Simulation summary

fergusonite lutetium tantalate [C2/c, monoclinic] (-1% equibiaxial strain in (001)) was studied in SOGGA11, where its reciprocal of the direction-averaged inverse hole effective mass equals 2.018 m_0.

Ba₂LuO₃F [P4/nmm, tetragonal] was studied in LAK (remark: doubtful: it includes the strain energy of another functional's geometry), where its E_form equals -3.5 eV per atom.

Within DFT (LDA), HfCrAl6 [P4/mmm] (spins 120° spiral) is found to have a net magnetization of 0.0 Bohr magnetons per atom.

Within DFT (PBEsol), ZrTi₆Sn₄ [R3̄m, rhombohedral] is found to have a V/N of 19 Å^3/atom.

Nb₂MoIr₃Co₆ [Pmmm, orthorhombic] (-1.2% equibiaxial strain in (001)) was studied in DFT (PBEsol), where its distance from Nb to its farthest first-shell neighbor equals 2.694 Å and its strain component in the direction normal to (001) equals 1.129 %.

Within PET-OMat-S (machine-learned potential), Fe₈CoNi [P3m1, trigonal] is found to have a V/N of 10 Å^3/atom.

Within DFT (LDA), BaSrMg₂Si₂ [P4mm, tetragonal] ([100] axis strained uniaxially by -3.6%) is found to have a V/N of 25 Å^3/atom.

Within hybrid DFT (HSE06), PbHgSeTe [P2/m, monoclinic] is found to have a computed band-gap energy of 0.0 eV.